First-principles data

formula & space group & system & functional & remark & result \\
\hline
CaAuP & #194 & - & HSE06 + SOC & - & Seebeck coefficient α at 300 K without doping -89 μV/K; Seebeck coefficient α at 600 K without doping -77 μV/K; Seebeck coefficient α at 900 K without doping -42 μV/K \\
PdSnS3 & #12 & - & r2SCAN+rVV10 and r2SCAN & - & polaronic hole mass 1.4 m0 \\
anti-CdCl2-type cesium oxide & - & - & r2SCAN+rVV10 and r2SCAN & - & polaronic hole mass 6.7 m0 \\
2H-WS2 & P63/mmc & N on S's site next to Re on W's site & HSE & the donor level of Re_W is probably too deep & E_bind for Fermi level at the valence band maximum (positive means attraction) 0.29 eV; E_bind for Fermi level at the conduction band minimum (positive means attraction) -0.07 eV \\
Y3SnN & Cmcm & 119Sn Mössbauer spectrum & r²SCAN & - & isomer shift at Sn nuclei (CaSnO3 or SnO2 standard) 1.86 mm/s; quadrupole splitting ΔE_Q of Sn -1.59 mm/s; electric field gradient V_zz at Sn 18.8 ×10²¹ V/m²; Sn-site field-gradient asymmetry parameter 0.34 \\
GaAlP2 & P-4m2 & interstitial Al & r2SCAN with HSE06 band edges & further charges may be stable & (3+/1+) thermodynamic transition level above the valence band edge 0.74 eV; (3+/1+) thermodynamic transition level below the conduction band edge 1.54 eV \\
silica (SiO2) & #14 & calculated at 300 K & r²SCAN & - & median mean free path of heat-carrying phonons 4.4 nm; median relaxation time of heat-carrying phonons 1.0 ps \\
Ba4RhSe & #12 & - & r2SCAN+rVV10 & - & electric field gradient V_zz at Rh 5.70 ×10²¹ V/m²; Rh-site field-gradient asymmetry parameter 0.34; electric field gradient V_zz at Se -2.58 ×10²¹ V/m²; Se-site field-gradient asymmetry parameter 0.85 \\
YMn2Si2C & #123 & - & r2SCAN + SOC & - & MAE/V 0.12 MJ/m³; magnetocrystalline energy 0.030 meV per magnetic atom \\
Pd3Pt2Sb2 & C2/m & - & r²SCAN & - & electric field gradient V_zz at Pt 7.81 ×10²¹ V/m²; Pt-site field-gradient asymmetry parameter 0.41 \\
ordered LaSn0.25Si0.75 & #8 & - & r²SCAN & - & energy above the ground-state hull 29 meV atom⁻¹; cohesive energy per atom 4.93 eV/atom; DOS(E_F) 0.61 per eV per atom; unenhanced Sommerfeld coefficient γ 2.90 mJ/(mol K²); heat of formation with spin-orbit effects included -0.810 eV/atom \\
Sc2PdPtGa4 & #38 & - & r²SCAN & - & electric field gradient V_zz at Pt 12.5 ×10²¹ V/m²; Pt-site field-gradient asymmetry parameter 0.08 \\
ferroelectric lithium niobate & #161 & Cr-for-Li substitution (CrLi) & DD-RSH-CAM & further charges may be stable & Franck–Condon shift for electron capture at charge +3 1.27 eV; lower limit of the Huang-Rhys parameter for electron capture at q = +3 15.3; classical electron capture barrier for charge state +3 2.48 eV \\
SrMgTiPt2 & #119 & - & r²SCAN & - & electric field gradient V_zz at Pt -26.4 ×10²¹ V/m²; Pt-site field-gradient asymmetry parameter 0.33 \\
TiPtAl & #194 & - & r²SCAN & - & electric field gradient V_zz at Pt 8.14 ×10²¹ V/m²; Pt-site field-gradient asymmetry parameter 0.02 \\
TaMn2Ga5 & #139 & - & r2SCAN + SOC & - & MAE/V 0.27 MJ/m³; magnetocrystalline energy 0.099 meV per magnetic atom; anisotropy field B_a 1.1 T; hardness parameter κ 0.97; BH_max limit 72 kJ/m³ \\